With r²SCAN, we obtain for HfTi4N5 (I4/m) a ρ of 7.32 g/cm^3, a ΔE vs. competing phases of 24 meV per atom, a cohesive energy of 6.82 eV/atom and a DOS at E_F of 0.43 per eV per atom.

With r²SCAN, we obtain for In5KS8 (C2/m, no. 12) a ρ of 4.30 g/cm^3, a ΔE vs. competing phases of -2 meV per atom and a cohesive energy of 3.49 eV/atom.

With r²SCAN, we obtain for Bi2Sr3O (Pbam, no. 55) a ρ of 6.21 g/cm^3, a ΔE vs. competing phases of 68 meV per atom, a cohesive energy of 3.74 eV/atom and a DOS at E_F of 0.06 per eV per atom.

As measured, Gd2O3 (Ia-3) has a density of 7630 kg/m³. With r²SCAN, we obtain for C-type gadolinium sesquioxide a ρ of 7.64 g/cm^3, a ΔE vs. competing phases of -473 meV per atom and a cohesive energy of 7.03 eV/atom.